DFT results

Formula, System, Method, Remark, Kinetic energy of the reflected Ar [eV], Share of its energy that the reflected Ar keeps [%], Exit angle of the reflected Ar (from the normal) [degrees], Scattering angle of the reflected Ar (from its incident direction) [degrees]
"β-Si3N4(0001) (6.0 NH2, 6.0 NH per nm²) after NH2 → Cl exchange at 6.0 per nm²", "one impact of a neutral 25 eV Ar atom, normal incidence, impact parameter 0.08 Å to H (0.7 Å above the top) and 0.49 Å to N (0.1 Å below the top), slab at 0 K", r²SCAN molecular dynamics, "not checked against measurements; one trajectory, not a mean", 3.68, 14.7, 9, 171
"initially bare TiN(100), after adding 8.4 O per nm²", "one impact of a neutral 25 eV Ar atom, normal incidence, impact parameter 1.91 Å to O (0.2 Å above the top) and 0.89 Å to N (2.0 Å below the top), slab at 0 K", r²SCAN molecular dynamics, "not checked against measurements; one trajectory, not a mean", 1.32, 5.3, 30, 150